First-principles data

r2SCAN+U gives Gd2Mn2O7 in Fd-3m a calculated density of 7.11 g cm⁻³ and a decomposition energy (negative if stable) of -27 meV per atom. DFT-HSE06 predicts that Li2MnScCrO5 in Cc has a calculated energy gap of 3.58 eV. DFT-r2SCAN gives TaMo2C2 in Pnma a calculated density of 11.05 g cm⁻³, a decomposition energy (negative if stable) of 18 meV per atom, a cohesive energy (E_coh) of 7.23 eV/atom and a DOS(E_F) of 0.42 per eV per atom. DFT-r2SCAN predicts that rhombohedral BiAlO3 in R3c has a calculated energy gap of 3.41 eV. DFT-r2SCAN predicts that Ti4O3N2 in Pmmm has an enthalpy of formation of -2.62 eV/atom. DFT-r2SCAN predicts that Ga2NbO5 in Pna21 has a calculated E_g^dir of 2.81 eV. DFT-r2SCAN gives Zn3MoO5 in P3 a volume of 11.9 Å³/atom. r2SCAN+rVV10 predicts that CuMgZnInSe4 in I-4 has a modulus of rigidity of 22 GPa and a Young's modulus of 59 GPa.